Calculated properties

The Cu_Rh defect (14-fold site) in Sc2FeRh5B2 (space group P4/mbm) (site fraction 1/20) was studied in PBEsol, where its substitutional energy equals 1.3 eV.

Within PBEsol, the Pb_Al defect in HfFePdAl (space group I-4m2) (site fraction 1/8) is found to have a lattice constant a of 4.388 Å, a cell parameter along the c axis of 6.248 Å, a mean dopant-site bond length (CN = 8) of 2.774 Å and a volumetric strain based on volume per atom of 2.018 %.

Within HSE06, the neutral V_K defect (site 1 of 2) in α-K2ZnBr4 (28-atom supercell, elemental reference states) (remark: doubtful: it includes the strain energy of another functional's geometry) is found to have an E_f of 5.3 eV.

A (100) film of SrMgAg (about 9 Å thick (on the ordered crystal's own axes), with Cu for the outermost Ag) was studied in PBEsol, where its mean density of states in a window of roughly ±0.2 eV centred on EF equals 0.577 states/eV per atom.